First-principles data

HoTbTl2Se4 in P2/m | r2SCAN+rVV10 | electron mass (along b): 0.61 m_e | electron mass (at 3° from a): 0.64 m_e | electron mass (at 3° from the normal to the ab plane): 3.1 m_e
Ag3TeSe3Cl in R3m | r2SCAN+rVV10 | electron mass (in the ab plane): 0.40 m_e | electron mass (along c): 1.0 m_e
Cu2Gd2O2TeSe in P4mm | r2SCAN | electron mass (in the ab plane): 0.33 m_e | electron mass (along c): 0.60 m_e
Ba3MgRu2O9 in P63/mmc | r2SCAN | electron mass (in the ab plane): 2.6 m_e | electron mass (along c): 11 m_e
InCe3S6 in P21212 | r2SCAN | electron mass (along c): 0.70 m_e | electron mass (along a): 0.83 m_e | electron mass (along b): 2.6 m_e
GdCsS4 in P4/nbm | r2SCAN+rVV10 | electron mass (in the ab plane): 0.51 m_e | electron mass (along c): 4.2 m_e
Ag3NaCs2F12 in R-3 | r2SCAN | electron mass (in the ab plane): 47 m_e | electron mass (along c): 33 m_e
C9H8MnO8 in P-1 | r2SCAN+rVV10 | electron mass (at 13° from [110]): 8.1 m_e | electron mass (at 22° from a): 42 m_e
RbPuAs2O8 in P-1 | r2SCAN | electron mass (along b): 25 m_e
RuRb2Br4Cl2 in C2/m | r2SCAN+rVV10 | electron mass (along b): 11 m_e | electron mass (at 14° from [10−1]): 13 m_e | electron mass (at 23° from [101]): 32 m_e
ReTlKBr6 in P-31c | r2SCAN+rVV10 | electron mass (in the ab plane): 5.5 m_e | electron mass (along c): 20 m_e
ErCeK2Se4 in P2/m | r2SCAN+rVV10 | electron mass (at 16° from the normal to the bc plane): 1.6 m_e | electron mass (along b): 1.6 m_e | electron mass (at 16° from c): 2.1 m_e
K2Cr2AsSe6 in C2/m | r2SCAN+rVV10 | electron mass (at 6° from the normal to the bc plane): 2.2 m_e | electron mass (along b): 2.5 m_e | electron mass (at 6° from c): 4.9 m_e
AgHg(CO3)2 in C2/c | r2SCAN | electron mass (at 8° from the normal to the ab plane): 2.7 m_e | electron mass (at 8° from a): 7.6 m_e | electron mass (along b): 26 m_e
PtAgNa2O4 in P2/m | r2SCAN | electron mass (along [101]): 2.1 m_e | electron mass (along b): 5.3 m_e | electron mass (at 5° from [10−1]): 29 m_e
GeP2Se6 in R3 | r2SCAN+rVV10 | electron mass (in the ab plane): 0.20 m_e | electron mass (along c): 0.34 m_e
Sr2AcPaP4 in P2/m | r2SCAN+rVV10 | electron mass (at 2° from [101]): 0.31 m_e | electron mass (along b): 0.38 m_e | electron mass (at 2° from [10−1]): 1.6 m_e
U3CaRa4O12 in C2/m | r2SCAN+U | electron mass (along a): 2.8 m_e | electron mass (normal to the ab plane): 29 m_e | electron mass (along b): 29 m_e
C7H12Cl6N6O6 in C2 | r2SCAN+rVV10 | electron mass (along b): 1.4 m_e | electron mass (at 3° from a): 3.1 m_e | electron mass (at 3° from the normal to the ab plane): 9.0 m_e
In4P6N12S in Cm | r2SCAN | electron mass (along c): 0.97 m_e | electron mass (along b): 1.6 m_e | electron mass (normal to the bc plane): 2.4 m_e
RbCs3Te2O8 in P-3m1 | r2SCAN | electron mass (in the ab plane): 0.66 m_e | electron mass (along c): 0.54 m_e
MoSr2Na2O6 in C2/m | r2SCAN | electron mass (at 6° from the normal to the ab plane): 2.0 m_e | electron mass (along b): 2.5 m_e | electron mass (at 6° from a): 3.5 m_e
NaSbCl2F4 in P42/m | r2SCAN | electron mass (in the ab plane): 0.77 m_e | electron mass (along c): 1.8 m_e
BaN2H6Br2 in R-3m | r2SCAN+rVV10 | electron mass (in the ab plane): 0.36 m_e | electron mass (along c): 0.35 m_e
NiCdPbO4 in Imma | r2SCAN+U | electron mass (along c): 0.22 m_e | electron mass (along a): 0.25 m_e | electron mass (along b): 0.27 m_e
PbS3 in P21/m | r2SCAN+rVV10 | electron mass (at 4° from c): 0.17 m_e | electron mass (along b): 0.24 m_e | electron mass (at 4° from the normal to the bc plane): 0.91 m_e
TlNa2KF6 in R3 | r2SCAN | electron mass (in the ab plane): 0.91 m_e | electron mass (along c): 0.92 m_e
TiCl3 in P31 | r2SCAN+U+rVV10 | electron mass (in the ab plane): 9.8 m_e
AgLaSrSe3 in P21/m | r2SCAN+rVV10 | electron mass (along b): 0.34 m_e | electron mass (along a): 0.39 m_e | electron mass (normal to the ab plane): 16 m_e
Li2B6O9F2 in Cc | r2SCAN | electron mass (at 10° from a): 0.57 m_e | electron mass (along b): 0.65 m_e | electron mass (at 10° from the normal to the ab plane): 0.81 m_e
Ca6As2PI3 in C2/m | r2SCAN+rVV10 | electron mass (along a): 0.44 m_e | electron mass (along b): 0.44 m_e | electron mass (normal to the ab plane): 0.49 m_e
CdNa2Te2 in Ibam | r2SCAN+rVV10 | electron mass (along c): 0.20 m_e | electron mass (along a): 0.21 m_e | electron mass (along b): 0.22 m_e